First-principles data

HSE06-D3(BJ)//r²SCAN+rVV10 gives the reaction Hf(dmae)2* + F* + Hdmae(g) → Hf(dmae)3* + HF(g) (dmae = 2-dimethylaminoethoxide) at a top Hf atom (originally bonded to 6 F; already out on the surface, 6.3 Å from its lattice site) on fluorinated (-111) surface of monoclinic HfO2 with 18.3 F atoms per nm² (after surface restructuring, in a cell of 1.31 nm²) (remark: not checked against measurements; crowded by its periodic images; includes a rearrangement of the surface; the surface has many rebuilt forms, and lower ones may exist; the surface is metastable, as it has a lower form) a ΔE_rxn for the ligand-uptake step of 0.15 eV.